Simulation summary

formula  system  method  remark  result
CH3CH(CH3)N adsorbed on Al/Cu-terminated η2-CuAl(001) (axes b < c < a)  -  rev-vdW-DF2  this method missed its lab check  formation energy E_f with respect to gaseous CH₄, NH₃ and H₂ 1.57 eV
interstitial H near SiO₂ on the (0001)/(000-1) faces of 4H-SiC, model 3  1.4 Å into the amorphous SiO2 from interface 1, the Si face, (0001), of 4H-SiC against SiO2, bonded to 1 C at charge +1, bonded to 1 C at charge -1, Fermi level at the VBM of 4H-SiC, against H2 molecules  HSE06  one site in one model; its rebonding leaves an atom further out short of a bond; not checked against measurements  formation energy for a defect charge of +1 -1.99 eV; formation energy for a defect charge of 0 -0.25 eV
V_Al near the interfaces of SiO₂ on polar-terminated Al₀.₂₅Ga₀.₇₅N  5.9 Å into the Al0.25Ga0.75N from interface 1, the metal face, (0001), of Al0.25Ga0.75N against SiO2, at a site bonded to 4 N, Fermi level at the VBM of Al0.25Ga0.75N, against fcc Al  HISS  one site in one model; a broken-symmetry spin state; a hybrid's energy for a metal is a doubtful reference; not checked against measurements  formation energy for a defect charge of +1 8.50 eV; formation energy for a defect charge of 0 9.42 eV
SiH3 adsorbed on Ni/Si-terminated NiSi(111) precovered with 6.9 Cl per nm²  1.16 nm² cell  rev-vdW-DF2  this method missed its lab check on clean surfaces  formation energy relative to SiH₄(g) and H₂(g) -0.46 eV; ΔΔE_ads vs. clean surface (positive = weaker binding) 0.41 eV
SiHI₂ on Mo₃Si(110) with Si termination and an Mo precoverage of 17.7 per nm²  A = 1.35 nm²  rev-vdW-DF2  this method missed its lab check on clean surfaces; an adsorbed state may be short-lived  formation energy E_f with respect to gaseous HI, SiH₄ and H₂ -4.59 eV
F_O defect in amorphous In₂O₃  former O site (4 × In, originally 2.12, 2.15, 2.17, 2.47 Å), E_F at CB edge, vs. 1/2 F₂ and 1/2 O₂  HSE06  a learned potential made the glass; not checked against measurements; one site in one model; includes a lasting rearrangement of the glass  energy of formation for charge state +1 -1.78 eV
CH₂CHCH(CH₂)O on Ir(100)  -  RPBE//rev-vdW-DF2  the same calculation in rev-vdW-DF2 missed its lab check  formation energy E_f with respect to gaseous CH₄, H₂O and H₂ 4.68 eV
near-interface O interstitial in HfSiO₄/Si(001)  0.5 Å into the Si from interface 2, the lower (001) face of Si against HfSiO4, bonded to 2 Si at charge 0, Fermi level at the VBM of Si, against O2 molecules  HISS  one site in one model; not checked against measurements  formation energy for a defect charge of 0 -4.61 eV
CH₂OH adsorbate on Ru(10-15) with a preadsorbed Me-amd density of 2.4 nm⁻²  1.69 nm² cell, Me-amd: N,N'-dimethylacetamidinate  optB88-vdW//rev-vdW-DF2  the same calculation in rev-vdW-DF2 missed its lab check on clean surfaces  formation energy E_f with respect to gaseous CH₄, H₂O and H₂ 0.80 eV
interstitial H near the orthorhombic HfO₂(100)/amorphous SiO₂ interface  1.9 Å into the amorphous SiO2 from interface 1, bonded to 1 O at charge +1, bonded to 1 Si at charge -1, Fermi level at the VBM of orthorhombic HfO2, against H2 molecules  r2SCAN  one site in one model; the H stays a proton, with its electrons on the stack's own atoms; not checked against measurements  formation energy for a defect charge of 0 1.77 eV
near-interface O interstitial in SiO₂/Si(111)  2.8 Å into the Si from interface 1, bonded to 2 Si at charge 0, Fermi level at the VBM of Si, against O2 molecules  r2SCAN  one site in one model; not checked against measurements  formation energy for a defect charge of 0 -3.01 eV
adsorbed CH₃O on Rh(211) bearing 1.7 preadsorbed 1,1,1,5,5,5-hexafluoroacetylacetonate (hfac) groups per nm²  1.78 nm² cell, hfac: hexafluoroacetylacetonate  optB88-vdW//rev-vdW-DF2  the same calculation in rev-vdW-DF2 missed its lab check on clean surfaces; the layer has a lower arrangement that the search missed; the search may have missed a lower arrangement of the layer  formation energy E_f with respect to gaseous CH₄, H₂O and H₂ 0.24 eV